- oxygen difluoride [Pnma, no. 62]: DFT-LDA (remark: doubtful: it includes the strain energy of another functional's geometry) formation energy per atom -0.2 eV atom⁻¹
- In$_2$Sb$_4$O$_8$BrCl [I4/mmm, no. 139]: AM05 volume 16 Å^3/atom
- SNF [P$\bar{4}$2$_1$c, no. 114], under 2 GPa: r2SCAN+D3(BJ) median optical transition energy 8.839 eV
- SnSrLi$_2$Se$_4$ [I$\bar{4}$2m, no. 121]: BLYP (remark: doubtful: it includes the strain energy of another functional's geometry) formation energy per atom -1.2 eV atom⁻¹
- Hg$_4$Mg$_2$Se$_4$TeS [Cm, no. 8]: DFT-LDA (remark: doubtful: it includes the strain energy of another functional's geometry) formation energy per atom -0.5 eV atom⁻¹
- La6SbBi5 [C2/m], -1.5% uniaxial strain along [100]: MACE-MPA-0 (machine-learned potential) ΔE vs. the undeformed cell 1.673 meV atom⁻¹, longitudinal stress in uniaxial tension (+) or compression (−) -0.947 GPa
- Ta$_4$TiHf$_3$Si$_4$ [Amm2, no. 38], [010] axis strained by -3%, remaining dimensions unchanged: TPSS calculated band gap 0.0 eV
- NbAlCa$_2$O$_6$ [C2/m, no. 12]: r2SCANh calculated band gap 4.7 eV